First-principles data

Calculations on (cyclopentadienyl)tris(dimethylamido)hafnium adsorbed on a full inhibitor layer of 1-hexyne (bound by BuCCH → C6H9* + ½ H2; 5.4 per nm²), less one molecule per cell, on bare W(110) (1.48 nm² cell) with rev-vdW-DF2//r²SCAN+rVV10 (remark: not checked against measurements) yield a molecular adsorption energy (negative if bound) of -0.51 eV.